Formula & System & Functional & Remark & Result \\
\hline
amorphous In-Ga-Zn oxide (In:Ga:Zn = 5:1:3) & O atom (bonded to 2 Ga and 1 Zn at 1.82 to 2.05 Å), defect-free, quenched sample 2 & HSE06 on r2SCAN geometries & such values missed their lab check; a learned potential made the glass & C_Q(¹⁷O) 5.92 MHz \\
In-Ga-O in the amorphous phase (In:Ga at. ratio 3:1) & In atom (bonded to 5 O; to 6 O without the defect; 2.28 Å from the defect) at an O vacancy (charge 0; the missing O was bonded to 4 In; nearest metals In at 1.9 Å, In at 2.1 Å, In at 2.3 Å, In at 3.0 Å and Ga at 3.2 Å) & HSE06 on r2SCAN geometries & such values missed their lab check, which had only other elements; a learned potential made the glass; it may ionize in a larger cell & nuclear quadrupole interaction constant C_Q(¹¹⁵In) 122 MHz \\
aqueous cleavage of the Ti-N bond of Ti(NH2)3-NHTi(NH2)3 (a cluster model of a nitrogen-rich nitride of Ti) by H2O2 (keeping its O-O bond) & microsolvated by 3 additional H2O, etchant at 1 M, associative route (new group binds the metal first), not the lowest identified & ωB97M-V/SMD//B3LYP-D4 & this method missed its lab check; the metal has fewer neighbors than in many solids, so may react far more easily than its film; the metal may hold too few waters; ωB97M-V's barriers on metals are below measured ones; forms with a further bridge, which can be much lower, were left out & Gibbs free energy barrier at 25 °C (largest rise from the reactants or any preceding minimum) 46.6 kJ/mol \\
Cu2O(100) with a bridging OH density of 5.6 nm⁻², as a model of the native oxide on Cu & trimethoxy(propyl)silane adsorbed, lateral cell area: 1.43 nm² & optB88-vdW//r2SCAN+rVV10 & not checked against measurements & E_ads of the molecule (negative = bound) -1.18 eV \\